DFT results

Ti-for-Si substitution at the Σ5 (310)[001] STGB of fluorite-structured CoSi₂, with 1.12 solute atoms per square nanometre
functional: DFT (r2SCAN)
remark: a lower structure may exist
minimum Ti-Co internuclear distance: 2.50 Å
minimum Ti-Si internuclear distance: 2.51 Å
Ti solute Bader net charge: 1.39 e
extra boundary-normal displacement of the grains compared with the clean boundary (positive = expansion): -0.03 Å